Calculated properties

Within r2SCAN, LaPdGa in Pnma, No. 62 is found to have an unscreened plasma frequency of 2.69 eV, a Fermi velocity v_F (rms) of 3.61 ×10⁵ m/s, a figure of merit ρ_0λ of 28.0 ×10⁻¹⁶ Ω m², a ħω_p,min of 2.43 eV, an ω_p,max of 2.93 eV and a ρλ product along the best axis of 25.4 ×10⁻¹⁶ Ω m².
Within r2SCAN, Hf3Pt12Zn in P4/mmm, No. 123 is found to have an unscreened plasma frequency of 2.83 eV, a Fermi velocity v_F (rms) of 3.44 ×10⁵ m/s, a figure of merit ρ_0λ of 24.5 ×10⁻¹⁶ Ω m², a ħω_p,min of 2.13 eV, an ω_p,max of 3.13 eV and a ρλ product along the best axis of 20.2 ×10⁻¹⁶ Ω m².
Within r2SCAN, Sr2Ga5Al3 in P-4m2, No. 115 is found to have an unscreened plasma frequency of 4.36 eV, a Fermi velocity v_F (rms) of 9.16 ×10⁵ m/s, a figure of merit ρ_0λ of 25.4 ×10⁻¹⁶ Ω m², a ħω_p,min of 2.15 eV, an ω_p,max of 5.12 eV and a ρλ product along the best axis of 18.8 ×10⁻¹⁶ Ω m².
Sr2Ni5Si4 in C2/m, No. 12 was studied in r2SCAN, where its unscreened plasma frequency equals 3.18 eV, its Fermi velocity v_F (rms) equals 3.69 ×10⁵ m/s, its figure of merit ρ_0λ equals 19.7 ×10⁻¹⁶ Ω m², its ħω_p,min equals 1.80 eV, its ω_p,max equals 4.35 eV and its ρλ product along the best axis equals 11.0 ×10⁻¹⁶ Ω m².
Within r2SCAN, Mg4Zn3 in P6/mmm, No. 191 is found to have an unscreened plasma frequency of 6.49 eV, a Fermi velocity v_F (rms) of 9.53 ×10⁵ m/s, a figure of merit ρ_0λ of 12.2 ×10⁻¹⁶ Ω m², a ħω_p,min of 6.44 eV, an ω_p,max of 6.52 eV and a ρλ product along the best axis of 12.2 ×10⁻¹⁶ Ω m².
SrCaCu2 in R3m was studied in r2SCAN+rVV10, where its unscreened plasma frequency equals 4.26 eV, its Fermi velocity v_F (rms) equals 6.09 ×10⁵ m/s, its figure of merit ρ_0λ equals 17.6 ×10⁻¹⁶ Ω m², its ħω_p,min equals 4.17 eV, its ω_p,max equals 4.30 eV and its ρλ product along the best axis equals 17.0 ×10⁻¹⁶ Ω m².
Within r2SCAN, Ti5ZnGa3 in P6_3/mcm, No. 193 is found to have an unscreened plasma frequency of 1.98 eV, a Fermi velocity v_F (rms) of 1.91 ×10⁵ m/s, a figure of merit ρ_0λ of 26.7 ×10⁻¹⁶ Ω m², a ħω_p,min of 1.35 eV, an ω_p,max of 2.84 eV and a ρλ product along the best axis of 14.2 ×10⁻¹⁶ Ω m².
Within r2SCAN, MnFeAl2 in Cmmm, No. 65 is found to have an unscreened plasma frequency of 3.10 eV, a Fermi velocity v_F (rms) of 3.62 ×10⁵ m/s, a figure of merit ρ_0λ of 19.8 ×10⁻¹⁶ Ω m², a ħω_p,min of 2.83 eV, an ω_p,max of 3.30 eV and a ρλ product along the best axis of 18.1 ×10⁻¹⁶ Ω m².
Within r2SCAN, TbNiB4 in I4/mmm is found to have an unscreened plasma frequency of 2.84 eV, a Fermi velocity v_F (rms) of 3.31 ×10⁵ m/s, a figure of merit ρ_0λ of 22.3 ×10⁻¹⁶ Ω m², a ħω_p,min of 2.80 eV, an ω_p,max of 2.90 eV and a ρλ product along the best axis of 21.4 ×10⁻¹⁶ Ω m².
Within r2SCAN, TiPd3Al2 in P4/mmm, No. 123 is found to have an unscreened plasma frequency of 5.20 eV, a Fermi velocity v_F (rms) of 5.17 ×10⁵ m/s, a figure of merit ρ_0λ of 10.4 ×10⁻¹⁶ Ω m², a ħω_p,min of 3.75 eV, an ω_p,max of 5.78 eV and a ρλ product along the best axis of 8.22 ×10⁻¹⁶ Ω m².
Within r2SCAN, La2Mg4RhCu in Amm2, No. 38 is found to have an unscreened plasma frequency of 3.00 eV, a Fermi velocity v_F (rms) of 3.99 ×10⁵ m/s, a figure of merit ρ_0λ of 23.3 ×10⁻¹⁶ Ω m², a ħω_p,min of 2.08 eV, an ω_p,max of 3.93 eV and a ρλ product along the best axis of 14.3 ×10⁻¹⁶ Ω m².
TiRuSi in Pnma was studied in r2SCAN, where its unscreened plasma frequency equals 1.37 eV, its Fermi velocity v_F (rms) equals 2.19 ×10⁵ m/s, its figure of merit ρ_0λ equals 61.4 ×10⁻¹⁶ Ω m², its ħω_p,min equals 1.12 eV, its ω_p,max equals 1.51 eV and its ρλ product along the best axis equals 53.0 ×10⁻¹⁶ Ω m².
NbVPd in P-1, No. 2 was studied in r2SCAN, where its unscreened plasma frequency equals 4.41 eV, its Fermi velocity v_F (rms) equals 3.63 ×10⁵ m/s, its figure of merit ρ_0λ equals 9.94 ×10⁻¹⁶ Ω m², its ħω_p,min equals 3.77 eV, its ω_p,max equals 5.28 eV and its ρλ product along the best axis equals 6.70 ×10⁻¹⁶ Ω m².
Within r2SCAN, CaPdSi2 in Immm, No. 71 is found to have an unscreened plasma frequency of 3.49 eV, a Fermi velocity v_F (rms) of 5.26 ×10⁵ m/s, a figure of merit ρ_0λ of 23.3 ×10⁻¹⁶ Ω m², a ħω_p,min of 2.10 eV, an ω_p,max of 4.93 eV and a ρλ product along the best axis of 12.5 ×10⁻¹⁶ Ω m².
Within r2SCAN, Y2Ni12As7 in P-6, No. 174 is found to have an unscreened plasma frequency of 1.99 eV, a Fermi velocity v_F (rms) of 2.00 ×10⁵ m/s, a figure of merit ρ_0λ of 27.6 ×10⁻¹⁶ Ω m², a ħω_p,min of 1.35 eV, an ω_p,max of 2.87 eV and a ρλ product along the best axis of 14.6 ×10⁻¹⁶ Ω m².
Within r2SCAN, Mg2AgGa2 in C2/m, No. 12 is found to have an unscreened plasma frequency of 6.43 eV, a Fermi velocity v_F (rms) of 10.6 ×10⁵ m/s, a figure of merit ρ_0λ of 13.2 ×10⁻¹⁶ Ω m², a ħω_p,min of 5.70 eV, an ω_p,max of 7.33 eV and a ρλ product along the best axis of 10.8 ×10⁻¹⁶ Ω m².
Within r2SCAN, LaCoGe2 in Cmmm, No. 65 is found to have an unscreened plasma frequency of 2.58 eV, a Fermi velocity v_F (rms) of 3.72 ×10⁵ m/s, a figure of merit ρ_0λ of 31.4 ×10⁻¹⁶ Ω m², a ħω_p,min of 1.25 eV, an ω_p,max of 3.51 eV and a ρλ product along the best axis of 18.9 ×10⁻¹⁶ Ω m².
Within r2SCAN, Sc2Co3 in Immm, No. 71 is found to have an unscreened plasma frequency of 3.04 eV, a Fermi velocity v_F (rms) of 3.01 ×10⁵ m/s, a figure of merit ρ_0λ of 18.0 ×10⁻¹⁶ Ω m², a ħω_p,min of 1.90 eV, an ω_p,max of 3.52 eV and a ρλ product along the best axis of 13.0 ×10⁻¹⁶ Ω m².
Within r2SCAN+rVV10, Ba2TeBr2F in Ibam, No. 72 is found to have an unscreened plasma frequency of 2.72 eV, a Fermi velocity v_F (rms) of 7.52 ×10⁵ m/s, a figure of merit ρ_0λ of 82.4 ×10⁻¹⁶ Ω m², a ħω_p,min of 0.07 eV, an ω_p,max of 4.70 eV and a ρλ product along the best axis of 27.7 ×10⁻¹⁶ Ω m².
Within r2SCAN, TaCu4Zn5 in P4/mmm, No. 123 is found to have an unscreened plasma frequency of 6.48 eV, a Fermi velocity v_F (rms) of 8.99 ×10⁵ m/s, a figure of merit ρ_0λ of 11.0 ×10⁻¹⁶ Ω m², a ħω_p,min of 4.71 eV, an ω_p,max of 7.21 eV and a ρλ product along the best axis of 8.96 ×10⁻¹⁶ Ω m².
Within r2SCAN, Ti3AuZn2 in P4/mmm, No. 123 is found to have an unscreened plasma frequency of 4.47 eV, a Fermi velocity v_F (rms) of 4.87 ×10⁵ m/s, a figure of merit ρ_0λ of 12.6 ×10⁻¹⁶ Ω m², a ħω_p,min of 2.89 eV, an ω_p,max of 5.07 eV and a ρλ product along the best axis of 9.87 ×10⁻¹⁶ Ω m².
Within r2SCAN, La6Co2Sb in Immm, No. 71 is found to have an unscreened plasma frequency of 1.98 eV, a Fermi velocity v_F (rms) of 2.31 ×10⁵ m/s, a figure of merit ρ_0λ of 31.3 ×10⁻¹⁶ Ω m², a ħω_p,min of 1.89 eV, an ω_p,max of 2.13 eV and a ρλ product along the best axis of 27.8 ×10⁻¹⁶ Ω m².
Within r2SCAN, BaSr3Au4 in Im-3m is found to have an unscreened plasma frequency of 5.20 eV, a Fermi velocity v_F (rms) of 6.57 ×10⁵ m/s and a figure of merit ρ_0λ of 12.4 ×10⁻¹⁶ Ω m².
Within r2SCAN, La3ZnAl in Cmcm is found to have an unscreened plasma frequency of 2.97 eV, a Fermi velocity v_F (rms) of 3.86 ×10⁵ m/s, a figure of merit ρ_0λ of 23.1 ×10⁻¹⁶ Ω m², a ħω_p,min of 1.90 eV, an ω_p,max of 3.55 eV and a ρλ product along the best axis of 16.9 ×10⁻¹⁶ Ω m².